Computed values

HSE06 gives P substituting for Si (site 2 of 3) in VSiC2 [P3m1] (1 in 12) (remark: doubtful: it includes the strain energy of another functional's geometry) an energy of substitution of 0.6 eV.